Relaxed structures from a DFT study of these cases:
- an O vacancy with 2 N in place of 2 O beside it near the interface of amorphous SiO2 on amorphous InGaZnO4
- an O vacancy near the interface of amorphous SiO2 on amorphous InGaZnO4

They can include metastable forms and reference structures, such as a clean host or a free molecule. Learned potentials proposed many of the starting structures, and made any amorphous part.

A periodic cell (Ga20In20N2O147Si35Zn20, charge +3, net moment 1 μB), relaxed in r2SCAN:
244
Lattice="11 0 0 0 11 0 0 0 26.3236" pbc="T T T"
O 6.653 4.55 0.038
O 9.569 0.622 0.342
O 6.471 1.922 0.367
O 4.537 10.127 0.38
O 4.332 3.74 0.507
O 1.63 7.221 0.53
Zn 8.5 2.265 0.578
Zn 0.313 5.687 0.625
Ga 6.032 0.19 0.757
In 5.272 5.873 0.928
O 9.4 6.106 0.964
O 1.778 10.059 0.992
O 6.458 7.61 1.155
O 9.585 9.297 1.261
In 0.125 0.112 1.677
In 8.44 7.602 1.904
Ga 1.36 8.337 2.042
Zn 3.05 3.847 2.134
O 1.102 4.472 2.068
O 9.05 3.18 2.168
O 6.239 10.844 2.523
O 4.399 5.411 2.734
Ga 10.747 3.397 2.81
Zn 4.838 9.351 2.755
O 2.981 8.392 2.908
O 0.339 1.658 3.028
O 0.138 7.243 2.998
O 6.107 2.863 3.157
O 0.634 9.852 3.341
O 3.758 10.844 3.446
Zn 7.928 2.445 3.541
O 3.326 2.704 3.614
O 8.267 8.539 3.738
Ga 5.665 4.515 3.817
O 7.138 5.637 3.938
Zn 3.868 6.973 3.92
Zn 7.54 10.3 3.899
In 5.114 1.247 4.022
Zn 0.878 5.713 3.981
Ga 2.352 9.983 4.125
O 8.697 0.828 4.285
O 5.334 8.2 4.361
O 10.52 4.295 4.485
In 10.19 8.215 4.648
In 10.741 0.63 4.835
O 2.519 6.059 4.931
Zn 7.012 7.386 5.003
Ga 2.693 2.225 5.228
In 8.559 4.872 5.325
O 6.33 10.938 5.332
O 1.819 0.593 5.404
O 4.905 4.619 5.499
O 7.387 3.125 5.612
O 2.663 9.04 5.676
O 8.798 6.906 5.781
O 10.529 9.832 5.844
O 4.37 1.878 5.996
O 0.303 6.981 6.025
Zn 5.186 9.363 5.993
Ga 3.276 4.973 6.326
In 7.954 1.186 6.409
O 10.17 1.846 6.439
O 1.965 3.541 6.37
Zn 10.975 3.63 6.498
Ga 1.988 7.525 6.468
Ga 5.731 3.498 6.765
O 6.366 7.939 6.98
O 9.513 4.759 7.281
In 2.115 10.466 7.266
O 3.134 6.438 7.423
Ga 10.064 6.634 7.418
O 4.339 10.14 7.581
Ga 4.6 0.962 7.726
O 6.225 1.839 7.687
O 6.643 4.889 7.741
Zn 10.092 9.804 7.704
O 8.219 10.563 7.696
O 4.079 3.921 7.925
Ga 7.598 8.846 7.997
O 1.604 8.627 8.174
O 2.817 1.247 8.27
O 9.289 8.092 8.286
Ga 2.456 3.047 8.437
Zn 5.708 6.61 8.368
Zn 10.398 1.639 8.456
O 0.4 10.992 8.504
O 8.561 2.232 8.562
Ga 8.018 4.026 8.645
O 0.435 6.14 8.695
O 0.602 3.25 8.757
In 2.323 6.961 9.369
Ga 6.92 1.436 9.466
O 4.394 7.637 9.486
Ga 10.814 4.71 9.634
O 5.11 0.689 9.738
O 6.893 9.034 9.699
Zn 4.905 4.142 9.832
In 4.819 9.6 9.807
O 8.982 4.955 9.93
O 6.663 3.256 10.032
Zn 0.941 9.618 9.954
O 3.183 3.057 10.246
O 6.259 6.052 10.44
O 3.471 5.583 10.568
O 2.846 10.104 10.722
O 10.324 10.334 10.792
In 3.096 1.12 10.868
O 7.704 0.69 10.983
In 8.393 9.572 11.017
O 1.374 8.024 11.057
Ga 7.936 5.89 11.192
O 0.553 5.006 11.304
Ga 4.764 6.751 11.301
O 9.803 2.558 11.385
Zn 2.385 4.277 11.515
O 8.941 7.357 11.671
Ga 10.559 0.909 11.772
O 1.26 1.597 11.9
In 7.796 2.695 11.861
O 4.762 8.515 12.036
In 0.147 6.922 12.341
O 5.714 2.618 12.513
Zn 10.624 3.864 12.601
O 7.647 4.695 12.58
In 2.68 8.963 12.728
O 7.568 9.451 12.939
O 3.583 1.11 12.982
O 4.532 5.742 13.062
O 9.891 0.054 13.323
O 2.418 4.17 13.442
O 2.166 6.885 13.362
Si 5.055 1.47 13.508
O 5.904 0.124 13.645
O 10.222 5.519 13.617
Zn 8.518 7.866 13.623
Ga 5.73 9.149 13.564
O 10.42 8.413 13.661
O 1.345 10.239 13.734
Zn 7.895 0.2 13.768
In 5.996 4.401 13.849
In 1.83 1.959 13.933
Si 3.07 5.627 13.885
O 8.186 2.103 13.991
O 10.823 2.68 14.113
Si 10.81 9.918 14.108
O 6.569 7.679 14.409
O 4.029 9.218 14.493
O 5.094 2.607 14.688
Si 9.433 2.563 14.96
Si 9.748 5.465 15.166
O 8.633 6.663 15.383
O 9.053 4.047 15.489
O 3.393 5.655 15.466
O 6.365 5.26 15.598
O 10.29 10.059 15.647
Si 6.98 6.717 15.666
O 2.207 1.967 15.879
O 0.022 5.686 16.104
Si 3.991 9.666 16.079
O 9.672 1.562 16.193
O 5.3 10.605 16.231
O 7.822 10.791 16.405
O 2.671 10.465 16.53
Si 9.431 0.019 16.623
O 4.322 3.705 16.983
Si 3.54 5.11 16.995
Si 2.418 0.977 17.116
O 6.639 7.392 17.081
O 4.201 8.419 17.061
Si 6.436 0.187 17.207
O 6.221 1.789 17.329
O 2.043 4.962 17.615
Si 0.521 5.515 17.624
Si 4.883 2.522 17.918
O 4.433 6.074 17.95
Si 5.223 7.477 17.885
O 3.715 1.405 18.01
O 1.151 0.99 18.114
O 9.844 10.757 18.147
O 0.463 6.999 18.269
O 10.52 4.54 18.451
O 6.382 10.532 18.682
Si 10.835 0.73 18.998
O 9.965 2.072 19.249
O 5.655 8.088 19.328
O 5.285 3.122 19.368
O 2.475 8.131 19.575
Si 10.243 3.579 19.725
Si 1.035 7.4 19.712
Si 5.757 9.631 19.869
O 3.034 4.053 20.336
O 4.22 9.995 20.258
O 0.229 0.056 20.4
O 0.045 8.415 20.494
O 0.562 3.503 20.648
Si 4.611 3.893 20.602
O 1.23 6.044 20.567
O 9.024 4.128 20.675
O 5.188 5.397 20.8
Si 3.214 8.865 20.823
Si 1.682 4.573 21.022
O 6.591 9.838 21.231
Si 0.5 9.753 21.302
O 3.961 7.705 21.691
O 2.068 9.601 21.699
O 4.833 3.05 21.966
Si 4.941 6.462 21.989
Si 8.703 3.985 22.252
O 6.404 7.015 22.352
O 7.41 3.067 22.519
O 1.854 4.649 22.63
O 10.679 9.896 22.675
O 8.815 8.043 22.848
Si 6.575 10.401 22.765
O 5.93 0.882 22.882
Si 5.964 2.481 22.958
O 10.029 3.428 23.008
O 8.421 5.419 23.029
O 8.154 10.596 23.135
Si 7.744 6.901 23.195
O 4.306 5.619 23.257
Si 9.304 9.5 23.373
Si 2.834 5.181 23.778
O 5.833 9.409 23.784
O 2.192 6.515 24.445
O 5.582 2.977 24.471
Si 10.374 3.492 24.583
O 7.41 6.953 24.806
O 0.534 2.386 24.918
N 2.754 3.819 24.851
O 9.572 9.45 24.981
Si 2.131 2.292 25.106
O 10.72 4.963 25.185
O 2.713 9.087 25.18
O 8.93 3.215 25.316
N 2.811 0.959 25.644
In 8.505 5.316 25.63
Si 2.671 7.521 25.601
In 5.968 8.48 25.556
O 4.237 7.161 25.98
Si 5.686 3.236 26.055
Si 2.946 10.39 26.161
O 7.345 10.136 26.252
Si 8.983 10.121 26.314

A periodic cell (Ga20In20N2O147Si35Zn20, charge +3, net moment 1 μB), relaxed in r2SCAN:
244
Lattice="11 0 0 0 11 0 0 0 26.3236" pbc="T T T"
O 6.633 4.533 0.07
O 7.482 9.92 0.118
Si 9.158 10.097 0.107
O 4.668 10.175 0.226
O 6.518 1.885 0.429
O 9.53 0.561 0.539
O 4.337 3.704 0.513
O 1.409 7.49 0.483
Zn 8.668 2.19 0.646
Zn 0.286 5.801 0.611
Ga 6.194 0.127 0.781
In 5.174 5.838 0.868
O 9.343 6.069 0.975
O 1.943 10.261 0.978
O 9.807 9.035 1.211
O 6.293 7.628 1.291
Ga 0.651 8.741 1.753
In 8.361 7.548 1.893
Zn 3.018 3.946 2.129
O 1.073 4.564 2.06
O 8.988 3.277 2.217
In 1.955 0.798 2.393
Zn 5.106 8.94 2.546
O 6.17 10.66 2.552
O 4.425 5.281 2.726
O 3.272 8.187 2.7
Ga 10.698 3.48 2.822
O 0.068 7.345 2.997
O 0.293 1.77 3.082
O 6 2.698 3.203
O 0.859 9.929 3.269
O 2.999 2.475 3.384
O 3.569 10.835 3.373
Zn 7.883 2.397 3.495
O 8.207 8.473 3.721
Ga 5.717 4.405 3.81
O 7.133 5.577 3.931
Zn 0.892 5.806 3.878
Zn 3.927 6.821 3.917
Ga 2.543 9.399 3.893
Zn 7.555 10.242 3.93
In 5.128 1.001 4.06
O 8.624 0.806 4.29
O 5.341 8.085 4.428
O 10.528 4.387 4.485
In 10.706 0.565 4.725
In 10.109 8.131 4.686
O 2.502 6.038 4.91
Zn 6.996 7.318 5.068
Ga 2.646 2.2 5.209
In 8.573 4.834 5.314
O 4.851 4.538 5.446
O 6.314 10.805 5.37
O 1.699 0.673 5.464
O 7.356 3.126 5.586
O 2.703 8.963 5.643
O 8.756 6.862 5.81
O 10.428 9.807 5.77
O 4.327 1.812 5.89
Zn 5.153 9.256 6.047
O 0.285 6.971 6.051
O 1.96 3.546 6.328
Ga 3.255 4.961 6.321
In 7.965 1.19 6.403
O 10.125 1.834 6.367
Zn 10.97 3.599 6.435
Ga 1.965 7.509 6.506
Ga 5.737 3.512 6.757
O 6.366 7.909 7.032
In 2.082 10.481 7.175
O 9.516 4.733 7.283
O 3.121 6.409 7.428
Ga 10.061 6.603 7.447
O 6.191 1.834 7.634
O 4.3 10.123 7.569
Ga 4.577 0.944 7.693
O 6.64 4.893 7.725
Zn 10.083 9.797 7.659
O 8.207 10.566 7.701
O 4.076 3.888 7.895
Ga 7.599 8.851 8.02
O 1.618 8.633 8.134
O 2.811 1.239 8.242
O 9.292 8.089 8.274
Zn 10.388 1.628 8.384
Ga 2.443 3.028 8.42
Zn 5.737 6.601 8.43
O 8.54 2.227 8.529
O 0.383 10.979 8.454
Ga 8.023 4.028 8.629
O 0.594 3.234 8.732
O 0.438 6.132 8.713
Ga 6.904 1.439 9.437
In 2.322 6.965 9.38
O 4.384 7.641 9.497
Ga 10.82 4.685 9.636
O 5.104 0.691 9.704
O 6.889 9.043 9.716
Zn 4.883 4.12 9.821
In 4.806 9.606 9.803
O 8.984 4.959 9.917
Zn 0.945 9.638 9.931
O 6.65 3.261 10.004
O 3.164 3.056 10.229
O 6.279 6.085 10.44
O 3.495 5.571 10.563
O 2.847 10.113 10.726
O 10.329 10.357 10.786
In 3.091 1.125 10.87
O 7.689 0.708 10.96
O 1.377 8.034 11.045
In 8.393 9.612 11.023
Ga 7.956 5.902 11.189
O 0.557 5.008 11.303
Ga 4.771 6.753 11.313
O 9.804 2.576 11.382
Zn 2.387 4.28 11.515
O 8.956 7.368 11.674
Ga 10.564 0.928 11.769
In 7.792 2.695 11.843
O 1.264 1.615 11.904
O 4.763 8.523 12.043
In 0.152 6.939 12.335
O 5.719 2.633 12.509
Zn 10.616 3.883 12.604
O 7.659 4.697 12.565
In 2.684 8.977 12.732
O 7.577 9.472 12.945
O 3.589 1.129 12.98
O 4.548 5.752 13.066
O 9.898 0.073 13.326
O 2.433 4.18 13.441
O 2.18 6.895 13.357
Si 5.061 1.487 13.508
O 5.911 0.142 13.649
O 10.239 5.542 13.627
Zn 8.53 7.887 13.622
Ga 5.735 9.167 13.566
O 10.433 8.433 13.667
O 1.356 10.259 13.741
Zn 7.902 0.213 13.803
In 1.836 1.976 13.938
In 6.018 4.41 13.85
Si 3.083 5.637 13.886
O 8.192 2.122 13.989
O 10.83 2.701 14.115
Si 10.818 9.94 14.112
O 6.576 7.701 14.415
O 4.037 9.249 14.501
O 5.101 2.623 14.689
Si 9.438 2.588 14.956
Si 9.758 5.487 15.174
O 8.642 6.686 15.385
O 9.055 4.07 15.484
O 3.401 5.663 15.469
O 6.376 5.279 15.595
Si 6.988 6.737 15.668
O 10.3 10.088 15.654
O 2.228 1.993 15.883
O 0.022 5.698 16.126
Si 4.002 9.698 16.088
O 9.682 1.595 16.195
O 5.309 10.643 16.245
O 7.832 10.826 16.401
O 2.683 10.496 16.547
Si 9.443 0.054 16.628
O 4.35 3.729 17.004
Si 3.551 5.125 17.001
Si 2.429 1.01 17.129
O 6.646 7.405 17.086
O 4.217 8.449 17.066
Si 6.451 0.214 17.22
O 6.235 1.813 17.367
O 2.055 4.959 17.619
Si 0.541 5.536 17.641
Si 5.231 7.501 17.891
O 3.72 1.437 18.032
Si 4.896 2.549 17.951
O 4.431 6.103 17.956
O 1.154 1.033 18.119
O 9.845 10.811 18.157
O 0.525 7.031 18.265
O 10.533 4.594 18.499
O 6.421 10.542 18.687
Si 10.842 0.777 19.011
O 9.983 2.126 19.282
O 5.669 8.106 19.335
O 5.288 3.152 19.405
O 2.527 8.176 19.582
Si 1.089 7.438 19.709
Si 10.251 3.632 19.771
Si 5.8 9.646 19.881
O 4.273 10.037 20.283
O 0.236 0.091 20.408
O 3.035 4.044 20.39
O 0.086 8.447 20.478
Si 4.615 3.911 20.65
O 1.288 6.086 20.571
O 0.561 3.563 20.707
O 9.031 4.18 20.727
Si 3.251 8.916 20.836
O 5.163 5.426 20.855
Si 1.7 4.617 21.064
O 6.654 9.831 21.235
Si 0.52 9.784 21.299
O 3.991 7.762 21.718
O 2.093 9.655 21.692
O 4.855 3.077 22.017
Si 4.949 6.508 22.034
Si 8.717 4.013 22.303
O 6.429 7.024 22.387
O 7.432 3.082 22.557
O 1.871 4.727 22.672
O 10.699 9.891 22.67
Si 6.629 10.404 22.767
O 5.966 0.88 22.854
Si 5.992 2.475 22.983
O 10.047 3.454 23.044
O 8.83 8.05 22.973
O 8.414 5.428 23.131
O 8.196 10.61 23.171
O 4.299 5.715 23.33
Si 7.737 6.922 23.281
Si 9.353 9.525 23.439
Si 2.813 5.299 23.833
O 5.888 9.415 23.789
O 5.617 2.925 24.512
O 2.138 6.626 24.481
Si 10.416 3.501 24.615
O 0.616 2.421 24.904
O 7.352 6.945 24.889
N 2.751 3.969 24.952
O 9.69 9.519 25.021
O 2.718 9.207 25.137
Si 2.202 2.405 25.154
O 10.736 4.98 25.211
O 8.99 3.184 25.368
In 8.484 5.253 25.636
Si 2.573 7.663 25.636
In 5.941 8.504 25.576
N 2.972 1.123 25.728
Si 5.716 3.174 26.098
O 4.125 7.234 26.053
Si 3.06 10.491 26.101

A periodic cell (Ga20In20N2O147Si35Zn20, charge +4), relaxed in r2SCAN:
244
Lattice="11 0 0 0 11 0 0 0 26.3236" pbc="T T T"
O 6.694 4.456 0.088
Si 9.254 10.099 0.124
O 7.556 9.989 0.182
O 6.45 1.872 0.254
O 4.645 10.085 0.427
O 9.68 0.582 0.452
O 1.499 7.447 0.506
Zn 8.748 2.161 0.599
Zn 0.347 5.828 0.59
Ga 6.192 0.143 0.757
In 5.343 5.864 0.88
O 1.922 10.346 0.978
O 9.436 5.98 1.059
O 6.616 7.484 1.128
O 9.931 9.072 1.225
In 8.588 7.578 1.939
Ga 0.854 8.724 1.892
O 0.885 4.643 2.123
O 8.866 3.229 2.187
In 1.825 0.922 2.344
O 4.363 5.348 2.614
Zn 4.603 9.382 2.577
O 6.083 10.875 2.555
Ga 10.519 3.591 2.846
O 2.652 8.398 2.842
Zn 2.639 4.346 2.91
O 5.918 2.819 3.146
O 10.86 7.47 3.086
O 0.268 1.946 3.205
O 0.673 10.18 3.284
O 3.483 10.898 3.374
Zn 7.777 2.426 3.519
O 2.955 2.516 3.46
O 8.103 8.544 3.726
Ga 5.607 4.505 3.782
Zn 3.65 6.997 3.771
Zn 7.378 10.286 3.906
In 5.032 1.163 4.043
O 7.021 5.659 3.954
Zn 0.563 5.953 4.072
O 5.089 8.236 4.227
Ga 2.249 9.732 4.157
O 8.532 0.81 4.32
O 10.284 4.452 4.529
O 2.438 5.66 4.521
In 10.618 0.593 4.714
In 9.923 8.262 4.791
Zn 6.799 7.415 4.906
Ga 2.554 2.182 5.265
O 6.152 10.865 5.345
O 1.702 0.578 5.443
O 4.767 4.579 5.43
In 8.35 4.926 5.435
O 7.252 3.127 5.561
O 2.642 8.988 5.745
O 4.263 1.883 5.929
O 8.65 6.949 5.885
O 10.557 9.838 5.881
O 0.241 6.957 5.996
Zn 4.997 9.296 5.98
Ga 3.123 4.986 6.207
O 1.855 3.544 6.335
In 7.894 1.232 6.407
O 10.096 1.84 6.378
Zn 10.854 3.638 6.373
Ga 5.613 3.522 6.744
Ga 1.766 7.67 6.668
O 6.234 7.947 6.926
O 9.452 4.759 7.31
O 2.942 6.43 7.289
In 1.998 10.549 7.287
Ga 9.96 6.633 7.436
O 6.131 1.86 7.644
O 6.621 4.911 7.64
O 4.221 10.142 7.584
O 8.129 10.549 7.607
Ga 4.535 0.951 7.703
Zn 10.002 9.878 7.739
O 4.006 3.972 7.894
Ga 7.51 8.837 7.92
O 2.772 1.298 8.241
O 1.541 8.684 8.241
O 9.22 8.13 8.283
Zn 10.359 1.698 8.402
Ga 2.404 3.085 8.438
Zn 5.693 6.596 8.353
O 0.322 0.037 8.541
O 8.495 2.232 8.499
Ga 7.955 4.035 8.632
O 0.367 6.192 8.701
O 0.562 3.277 8.766
Ga 6.841 1.452 9.434
In 2.281 6.942 9.391
O 4.335 7.603 9.428
Ga 10.763 4.731 9.617
O 6.837 9.031 9.645
O 5.066 0.678 9.702
Zn 4.855 4.124 9.834
In 4.76 9.577 9.769
O 8.934 4.942 9.93
O 6.633 3.284 9.959
Zn 0.91 9.655 10.016
O 3.155 3.059 10.239
O 6.24 6.059 10.404
O 3.433 5.576 10.566
O 2.823 10.113 10.716
O 7.691 0.69 10.905
In 3.114 1.128 10.901
O 10.293 10.328 10.853
In 8.359 9.56 10.951
O 1.36 8.017 11.062
Ga 7.899 5.874 11.206
O 0.506 5.002 11.296
Ga 4.753 6.726 11.301
O 9.783 2.533 11.402
Zn 2.333 4.265 11.506
O 8.911 7.346 11.668
Ga 10.571 0.902 11.825
In 7.765 2.682 11.841
O 1.265 1.616 11.923
O 4.761 8.513 11.995
O 5.725 2.524 12.373
In 0.147 6.924 12.355
Zn 10.581 3.864 12.602
O 7.619 4.669 12.582
In 2.692 8.959 12.719
O 7.586 9.489 12.911
O 3.594 1.079 12.99
O 4.556 5.715 13.022
O 2.188 6.888 13.341
O 9.885 0.064 13.386
O 2.425 4.182 13.434
Si 5.077 1.504 13.497
Ga 5.733 9.174 13.525
O 5.925 0.129 13.65
O 10.275 5.51 13.649
Zn 8.512 7.887 13.598
O 10.398 8.415 13.669
O 1.342 10.213 13.699
Zn 7.898 0.218 13.814
In 1.896 2.026 13.95
In 5.946 4.263 13.857
Si 3.103 5.636 13.858
O 8.196 2.121 14.025
O 10.836 2.68 14.098
Si 10.821 9.912 14.13
O 6.603 7.665 14.304
O 4.064 9.207 14.481
O 5.027 2.563 14.704
Si 9.463 2.57 14.983
Si 9.788 5.482 15.201
O 8.649 6.671 15.349
O 3.459 5.687 15.426
O 9.113 4.055 15.528
O 6.387 5.261 15.53
Si 6.992 6.715 15.591
O 10.38 10.053 15.688
O 2.11 2.015 15.931
Si 4.04 9.669 16.068
O 9.734 1.565 16.206
O 0.028 5.763 16.169
O 5.393 10.533 16.244
O 7.903 10.777 16.388
O 2.745 10.531 16.465
Si 9.507 0.021 16.645
O 4.417 3.733 16.915
Si 3.623 5.123 16.946
O 6.628 7.446 16.968
Si 2.464 1.003 17.125
O 4.167 8.422 17.068
Si 6.518 0.166 17.201
O 6.302 1.768 17.285
O 2.137 4.953 17.555
Si 0.619 5.488 17.647
Si 4.982 2.55 17.841
Si 5.251 7.498 17.84
O 4.506 6.075 17.92
O 3.786 1.458 17.959
O 1.249 0.931 18.18
O 9.902 10.766 18.173
O 10.71 4.412 18.433
O 0.567 6.894 18.435
O 6.491 10.544 18.692
Si 10.922 0.677 19.058
O 5.407 3.209 19.257
O 5.737 8.083 19.269
O 10.105 2.036 19.365
O 2.592 8.055 19.657
Si 10.463 3.546 19.767
Si 1.163 7.312 19.863
Si 5.862 9.607 19.852
O 4.327 9.986 20.238
O 3.2 4.091 20.386
O 0.313 10.968 20.439
Si 4.789 3.938 20.542
O 0.174 8.341 20.618
O 0.772 3.461 20.716
O 9.291 4.229 20.672
O 5.351 5.437 20.807
O 1.384 6.011 20.807
Si 3.346 8.858 20.852
Si 1.873 4.523 21.169
O 6.696 9.712 21.224
Si 0.629 9.703 21.377
O 4.14 7.739 21.732
O 2.211 9.6 21.734
O 5.096 3.021 21.834
Si 5.128 6.501 22
Si 8.915 3.955 22.211
O 7.727 2.874 22.258
O 6.595 7.056 22.339
O 6.095 0.804 22.748
Si 6.265 2.388 22.725
Si 6.724 10.311 22.743
O 2.145 4.489 22.793
O 10.843 9.857 22.766
O 9.026 7.941 22.949
O 10.227 3.449 23.027
O 8.468 5.31 23.034
O 8.299 10.49 23.102
Si 7.902 6.832 23.212
O 4.524 5.684 23.309
Si 9.462 9.435 23.445
Si 3.096 5.196 23.885
O 5.974 9.421 23.859
O 6.045 2.998 24.218
Si 10.561 3.571 24.597
O 2.357 6.47 24.568
O 7.5 6.854 24.813
O 0.838 2.575 24.905
N 3.286 3.836 25.039
O 9.683 9.431 25.043
Si 2.4 2.372 25.13
O 10.813 5.069 25.163
O 2.763 9.152 25.188
O 9.147 3.211 25.367
In 6.173 8.446 25.601
N 3.129 1.056 25.661
In 8.575 5.254 25.696
Si 2.688 7.599 25.686
Si 5.895 3.174 25.771
O 4.347 3.868 26.044
O 4.245 7.267 26.148
Si 3.09 10.447 26.133

A periodic cell (Ga20In20N2O147Si35Zn20, charge +4), relaxed in r2SCAN:
244
Lattice="11 0 0 0 11 0 0 0 26.3236" pbc="T T T"
O 6.611 4.513 0.046
Si 8.963 10.154 -0.001
O 6.373 1.932 0.241
O 9.566 0.66 0.295
O 4.493 10.075 0.449
Zn 8.467 2.271 0.548
Zn 0.295 5.702 0.619
O 1.647 7.19 0.57
Ga 5.964 0.209 0.738
In 5.4 5.951 0.977
O 9.385 6.073 0.985
O 1.698 10.045 0.983
O 6.608 7.623 1.105
O 9.574 9.378 1.297
In 0.092 0.18 1.692
In 8.564 7.624 1.956
Ga 1.261 8.364 2.032
O 0.9 4.559 2.132
O 8.914 3.175 2.167
O 6.159 10.919 2.514
O 4.405 5.399 2.659
Zn 4.727 9.414 2.744
Ga 10.585 3.452 2.842
Zn 2.677 4.329 2.911
O 10.946 7.357 2.989
O 2.842 8.416 2.959
O 0.229 1.724 3.051
O 6.023 2.872 3.128
O 0.546 9.943 3.385
O 3.653 10.89 3.435
Zn 7.836 2.434 3.568
O 3.222 2.716 3.687
Ga 5.636 4.52 3.818
O 8.19 8.584 3.756
Zn 3.756 7.004 3.941
Zn 7.43 10.331 3.889
In 5.019 1.283 4.022
O 7.081 5.666 3.95
Zn 0.58 5.86 4.13
Ga 2.27 10.016 4.149
O 8.626 0.82 4.325
O 5.223 8.218 4.323
O 10.354 4.323 4.53
O 2.475 5.679 4.552
In 10.083 8.336 4.703
In 10.685 0.655 4.849
Zn 6.933 7.419 4.978
Ga 2.64 2.229 5.314
O 6.227 10.948 5.325
O 1.758 0.618 5.446
In 8.417 4.904 5.421
O 4.848 4.649 5.486
O 7.298 3.121 5.582
O 2.628 9.083 5.695
O 8.775 6.944 5.804
O 0.312 6.988 5.946
O 10.566 9.869 5.938
O 4.336 1.908 6.036
Zn 5.093 9.365 5.988
Ga 3.174 5 6.23
In 7.899 1.21 6.422
O 1.902 3.561 6.42
O 10.118 1.866 6.456
Zn 10.909 3.647 6.49
Ga 1.841 7.719 6.614
Ga 5.641 3.516 6.777
O 6.314 7.959 6.953
O 9.489 4.786 7.307
O 3.005 6.481 7.266
In 2.057 10.556 7.31
Ga 10.013 6.661 7.388
O 4.278 10.151 7.593
O 6.194 1.865 7.697
O 6.659 4.911 7.667
O 8.155 10.578 7.695
Ga 4.584 0.963 7.757
Zn 10.037 9.884 7.788
O 4.047 4.004 7.937
Ga 7.556 8.85 7.975
O 1.571 8.687 8.221
O 2.808 1.302 8.294
Zn 5.714 6.595 8.348
O 9.263 8.124 8.275
Zn 10.385 1.692 8.482
Ga 2.44 3.103 8.46
O 0.375 0.046 8.566
O 8.542 2.247 8.556
Ga 7.975 4.036 8.664
O 0.407 6.192 8.663
O 0.585 3.292 8.793
In 2.302 6.964 9.364
O 4.366 7.607 9.428
Ga 6.899 1.443 9.465
Ga 10.775 4.764 9.612
O 5.105 0.671 9.734
O 6.869 9.01 9.692
In 4.794 9.574 9.8
Zn 4.895 4.138 9.866
O 8.95 4.971 9.94
O 6.666 3.278 9.995
Zn 0.93 9.666 10.022
O 3.187 3.076 10.265
O 6.223 6.024 10.427
O 3.409 5.604 10.574
O 2.838 10.115 10.72
O 10.302 10.333 10.849
In 3.118 1.134 10.899
O 7.717 0.683 10.954
In 8.379 9.553 11.002
O 1.357 8.024 11.053
Ga 7.892 5.869 11.223
O 0.503 5.016 11.3
Ga 4.744 6.726 11.31
O 9.781 2.538 11.412
Zn 2.331 4.279 11.507
O 8.899 7.346 11.684
Ga 10.567 0.905 11.83
O 1.262 1.619 11.92
In 7.765 2.687 11.875
O 4.76 8.511 11.998
O 5.715 2.524 12.38
In 0.141 6.93 12.353
Zn 10.587 3.868 12.604
O 7.61 4.676 12.608
In 2.679 8.962 12.713
O 7.579 9.477 12.95
O 3.58 1.076 12.993
O 4.534 5.71 13.032
O 2.17 6.891 13.34
O 9.869 0.061 13.379
O 2.401 4.183 13.439
Si 5.064 1.501 13.499
Ga 5.717 9.168 13.538
O 5.909 0.123 13.642
O 10.26 5.512 13.647
Zn 8.497 7.87 13.621
O 10.386 8.412 13.668
O 1.324 10.214 13.696
Zn 7.881 0.214 13.824
In 5.922 4.258 13.867
Si 3.079 5.638 13.862
In 1.886 2.022 13.953
O 8.181 2.115 14.036
O 10.82 2.675 14.098
Si 10.804 9.91 14.127
O 6.568 7.648 14.312
O 4.032 9.194 14.473
O 5.011 2.553 14.711
Si 9.451 2.565 14.987
Si 9.766 5.479 15.194
O 8.619 6.661 15.347
O 3.42 5.692 15.433
O 9.102 4.05 15.531
O 6.361 5.245 15.547
Si 6.962 6.702 15.597
O 10.347 10.045 15.681
O 2.046 1.991 15.938
Si 3.999 9.656 16.059
O 9.71 1.555 16.21
O 0 5.776 16.166
O 5.351 10.526 16.216
O 7.865 10.774 16.373
O 2.699 10.507 16.463
Si 9.47 0.01 16.637
O 4.344 3.717 16.91
Si 3.578 5.121 16.949
O 6.603 7.435 16.976
Si 2.412 0.979 17.126
O 4.139 8.413 17.062
Si 6.471 0.161 17.175
O 6.255 1.762 17.257
O 2.092 4.973 17.569
Si 0.567 5.484 17.647
Si 4.928 2.532 17.817
Si 5.219 7.485 17.835
O 3.744 1.43 17.948
O 4.475 6.062 17.918
O 1.207 0.899 18.197
O 9.855 10.738 18.165
O 10.657 4.384 18.402
O 0.481 6.875 18.461
O 6.42 10.536 18.664
Si 10.867 0.651 19.056
O 5.364 3.179 19.237
O 10.036 2.009 19.346
O 5.69 8.072 19.27
Si 10.394 3.522 19.735
O 2.515 8.047 19.659
Si 5.802 9.604 19.83
Si 1.097 7.287 19.88
O 4.269 9.963 20.243
O 3.129 4.041 20.335
O 0.23 10.941 20.447
Si 4.72 3.912 20.502
O 9.232 4.223 20.643
O 0.699 3.426 20.686
O 0.114 8.308 20.657
O 5.261 5.42 20.753
O 1.342 5.977 20.808
Si 3.278 8.842 20.853
Si 1.812 4.474 21.134
O 6.659 9.744 21.184
Si 0.567 9.686 21.389
O 4.049 7.704 21.732
O 2.15 9.594 21.739
O 5.023 3.018 21.812
Si 5.04 6.462 21.963
O 7.657 2.884 22.228
Si 8.848 3.961 22.181
O 6.508 7.03 22.28
Si 6.197 2.403 22.706
Si 6.647 10.323 22.706
O 6.029 0.819 22.751
O 2.086 4.395 22.754
O 10.777 9.845 22.785
O 8.937 7.944 22.89
O 10.152 3.453 23.009
O 8.403 5.32 23.01
O 8.221 10.498 23.095
Si 7.81 6.837 23.162
O 4.464 5.602 23.258
Si 9.372 9.424 23.408
Si 3.053 5.076 23.845
O 5.87 9.393 23.762
O 5.993 3.029 24.195
O 2.329 6.352 24.544
Si 10.46 3.569 24.584
O 7.411 6.891 24.762
O 0.701 2.557 24.939
N 3.212 3.707 24.988
O 9.54 9.399 25.031
Si 2.261 2.28 25.138
O 10.733 5.062 25.157
O 2.702 9.015 25.208
O 9.02 3.247 25.328
In 6.045 8.474 25.531
N 2.837 0.891 25.636
In 8.514 5.321 25.636
Si 5.799 3.231 25.741
Si 2.719 7.454 25.655
O 4.23 3.771 26.038
O 4.299 7.176 26.045
Si 2.915 10.328 26.179
O 7.323 10.188 26.255
